## cubic AlCo [#221], under a constant hydrostatic pressure of 4 GPa, in tension along [111], other stresses relaxed, stress and strain counted from the hydrostatic state
r2SCAN results
remark: run without spin, though a magnetic state lies lower at the highest stress
length of the most stretched Co–Al bond at 27.5% tensile strain: 3.094 angstrom
length of the most stretched Co–Al bond at 30% tensile strain: 3.154 angstrom
length of the most stretched Co–Al bond at 32.5% tensile strain: 3.215 angstrom